ordered Na<sub>0.25</sub>Li<sub>1.75</sub>O (space group No. 166) by r2SCAN -> D<sub>calc</sub> 2.13 g/cm³, E<sub>coh</sub> per atom 3.82 eV per atom
Na<sub>2</sub>CaCu<sub>2</sub>Si<sub>2</sub>Se<sub>6</sub> (space group No. 5) by r2SCAN+rVV10 -> D<sub>calc</sub> 4.06 g/cm³, decomposition energy (negative if stable) 43 meV/atom, E<sub>coh</sub> per atom 3.88 eV per atom
HfTe2 (space group P-3c1) by r2SCAN+D4 -> D<sub>calc</sub> 7.20 g/cm³, decomposition energy (negative if stable) 17 meV/atom, DOS at E<sub>F</sub> 0.08 per eV per atom
SrGa<sub>4</sub>O<sub>7</sub> (space group No. 15) by r2SCAN -> D<sub>calc</sub> 4.65 g/cm³, decomposition energy (negative if stable) 4 meV/atom, E<sub>coh</sub> per atom 5.06 eV per atom
Mn<sub>8</sub>CoNiPt<sub>6</sub> (space group No. 42) by r2SCAN -> D<sub>calc</sub> 12.75 g/cm³, decomposition energy (negative if stable) 47 meV/atom, E<sub>coh</sub> per atom 4.92 eV per atom, DOS at E<sub>F</sub> 0.29 per eV per atom
SrSnF<sub>6</sub> (space group No. 148) by rev-vdW-DF2 -> D<sub>calc</sub> 4.96 g/cm³, decomposition energy (negative if stable) 15 meV/atom
ordered Ge<sub>0.125</sub>Si<sub>0.875</sub> (space group No. 160) by r2SCAN -> D<sub>calc</sub> 2.73 g/cm³, E<sub>coh</sub> per atom 4.56 eV per atom
Zr3C2Te (space group R3m) by r2SCAN -> D<sub>calc</sub> 7.18 g/cm³, decomposition energy (negative if stable) 27 meV/atom, E<sub>coh</sub> per atom 6.76 eV per atom, DOS at E<sub>F</sub> 0.17 per eV per atom
ordered Mg<sub>0.5</sub>Zn<sub>0.5</sub>S (space group No. 122) by r2SCAN+rVV10 -> D<sub>calc</sub> 3.06 g/cm³, decomposition energy (negative if stable) 42 meV/atom, E<sub>coh</sub> per atom 3.71 eV per atom
KLiZnGeP<sub>4</sub> (space group No. 82) by r2SCAN+rVV10 -> D<sub>calc</sub> 2.76 g/cm³, decomposition energy (negative if stable) 54 meV/atom, E<sub>coh</sub> per atom 3.22 eV per atom
SnTeO4F2 (space group P2/c) by r2SCAN+rVV10 -> D<sub>calc</sub> 5.94 g/cm³, decomposition energy (negative if stable) 69 meV/atom, E<sub>coh</sub> per atom 4.02 eV per atom
CuMn<sub>15</sub>Se<sub>15</sub>I (space group No. 8) by HSE06 -> D<sub>calc</sub> 4.39 g/cm³, decomposition energy (negative if stable) 26 meV/atom
NaLiLa<sub>6</sub>Co<sub>4</sub>Zn<sub>2</sub>B<sub>4</sub> (space group No. 99) by r2SCAN+rVV10 -> D<sub>calc</sub> 5.66 g/cm³, decomposition energy (negative if stable) 33 meV/atom, E<sub>coh</sub> per atom 4.55 eV per atom, DOS at E<sub>F</sub> 0.67 per eV per atom
LuScC (space group No. 12) by r2SCAN -> D<sub>calc</sub> 6.71 g/cm³, decomposition energy (negative if stable) 3 meV/atom, E<sub>coh</sub> per atom 5.85 eV per atom, DOS at E<sub>F</sub> 0.48 per eV per atom
Ca<sub>4</sub>MgTe<sub>3</sub>Se<sub>2</sub> (space group No. 8) by r2SCAN -> D<sub>calc</sub> 4.15 g/cm³, E<sub>coh</sub> per atom 4.05 eV per atom
Sr<sub>9</sub>C<sub>28</sub>O<sub>6</sub> (space group No. 149) by r2SCAN+rVV10 -> D<sub>calc</sub> 3.94 g/cm³, decomposition energy (negative if stable) 66 meV/atom, E<sub>coh</sub> per atom 6.65 eV per atom, DOS at E<sub>F</sub> 0.24 per eV per atom